Within DFT-PBEsol, HgRuLu$_{2}$ [#123] is found to have an electron-phonon-coupling-weighted log-average phonon energy of 9.2 meV and a λ × mean-squared phonon energy of 40 meV². Within DFT (LDA), Pt$_{5}$MnAs [#123] is found to have an attenuation length at a wavelength of 30.4 nm from time-dependent DFT of 12.2 nm, an attenuation length at a wavelength of 58.4 nm from time-dependent DFT of 5.3 nm, a reflectance at a wavelength of 30.4 nm from time-dependent density functional theory of 1.71 % and a reflectance at a wavelength of 58.4 nm from time-dependent density functional theory of 20.9 %.